{"formula": "stannite Cu2SiTe4Zn", "xc": "r2SCAN", "remark": "without LO-TO splitting", "highest zone-center phonon [cm⁻¹]": 347}